DFT results

compound	space group	method	remark	result
VCu3P2	R-3m	r2SCAN+rVV10	-	volume 14.4 Å³ per atom
BaAg2SiS4	I-42m	r2SCAN+rVV10	-	formation energy -1.07 eV per atom
TiNi6Si	P4/mmm	r²SCAN	-	shear modulus 108 GPa; Young's modulus 280 GPa
CuCoIn2Se5	P1	r2SCAN+rVV10	the magnetic order is undecided	largest atomic moment 0.82 μB; magnetisation 0.00 T; size of the spin polarisation at Fermi level 20 %; lead of parallel spins over the best other order 0.0 meV per magnetic atom